Compound; Theory; Remark; Result
Im-3m Ta(111) on P-4m2 AlGaAs2(100) [zincblende (110)], fit 4; r2SCAN+rVV10 with HSE06 band edges; this method failed a lab check: a barrier's change between two metals on one substrate; "n-type Schottky barrier height 0.939 eV; p-type Schottky barrier height 0.811 eV"
La2O3(0001)–AgMg(110) interface; r2SCAN+rVV10 with HSE06 band edges; -; n-type Schottky barrier height 1.59 eV
W/BP(001) interface; r2SCAN with HSE06 band edges; "this method failed a lab check: a barrier's change between two contacts on one III–V crystal; this method failed a lab check: a barrier's change between two nitrides or other such compounds on Si or Ge"; "n-type Schottky barrier height 1.58 eV; p-type Schottky barrier height 0.370 eV"
SnS monolayer supported on ZrC(100); r2SCAN+rVV10 with HSE06 band edges; "the sheet didn't stay whole; this method failed a lab check: a barrier's change between two contacts, against spectra"; "n-type Schottky barrier height 1.21 eV; p-type Schottky barrier height 0.923 eV"
6H SiC(10-10) with a δ-NbN(100) overlayer; r2SCAN+rVV10 with HSE06 band edges; this method failed a lab check: a barrier's change between two metals on one substrate; "n-type Schottky barrier height 1.45 eV; p-type Schottky barrier height 1.46 eV"
Y2O3(110)–Ni(001) interface; r2SCAN+rVV10 with HSE06 band edges; -; n-type Schottky barrier height 2.26 eV
ZnFe2O4(100) with a δ-NbN(100) overlayer; r2SCAN+rVV10 with HSE06 band edges; this method failed a lab check: a barrier's change between two metals on one substrate; "n-type Schottky barrier height 0.982 eV; p-type Schottky barrier height 1.91 eV"
CaHI(001) with an YP(100) overlayer; r2SCAN+rVV10 with HSE06 band edges; this method failed a lab check: a barrier's change between two metals on one substrate; "n-type Schottky barrier height 0.728 eV; p-type Schottky barrier height 3.19 eV"
SnO2(100) with a TiSi2(111) [Fddd] overlayer, fit 2; r2SCAN+rVV10 with HSE06 band edges; this method failed a lab check: a barrier's change between two metals on one substrate; "n-type Schottky barrier height -0.268 eV; p-type Schottky barrier height 3.12 eV"
Sc/AlSb(001) interface; r2SCAN with HSE06 band edges; "this method failed a lab check: a barrier's change between two contacts on one III–V crystal; this method failed a lab check: a barrier's change between two nitrides or other such compounds on Si or Ge"; "n-type Schottky barrier height 0.548 eV; p-type Schottky barrier height 1.02 eV"
Pmn21 WTe2(001) on F-43m BeSe(110); r2SCAN+rVV10 with HSE06 band edges; this method failed a lab check: a barrier's change between two metals on one substrate; "n-type Schottky barrier height 1.64 eV; p-type Schottky barrier height 1.70 eV"
tetragonal BaTiO3(100) with a ZrB2(11-20) overlayer; r2SCAN+rVV10 with HSE06 band edges; this method failed a lab check: a barrier's change between two metals on one substrate; "n-type Schottky barrier height 0.219 eV; p-type Schottky barrier height 3.07 eV"